Relaxed structures from a DFT study of these cases:
- cleavage on the (100) plane of SrO (Fm-3m)
- the (100) surface of SrO (Fm-3m); cut between atomic planes 2.58 Å apart, with Sr and O outermost on both sides

They can include metastable forms, forms that only their symmetry keeps from distorting, and reference structures, such as a clean host or a free molecule. Many lattices were held, and may come from another functional. Learned potentials proposed many of the starting structures, and made any amorphous part.

The crystal (SrO), relaxed in r2SCAN with the lattice free:
{"group": "Fm-3m", "cell": {"a": 5.159}, "sites": [["O", "4b", 0, 0, 0.5], ["Sr", "4a", 0, 0, 0]]}

A slab (6 O and 6 Sr atoms), relaxed in r2SCAN with the first 4 atoms held:
12
Lattice="3.6482 0 0 0 3.6482 0 0 0 25.4" pbc="T T F"
O 0.001 0.001 11.41
Sr 1.825 1.825 11.41
Sr 0.001 0.001 13.989
O 1.825 1.825 13.989
Sr 1.813 1.806 6.279
O 3.634 3.626 6.337
O 1.815 1.809 8.801
Sr 3.641 3.635 8.826
O 0.011 0.017 16.598
Sr 1.834 1.838 16.573
Sr 0.013 0.02 19.12
O 1.841 1.848 19.062
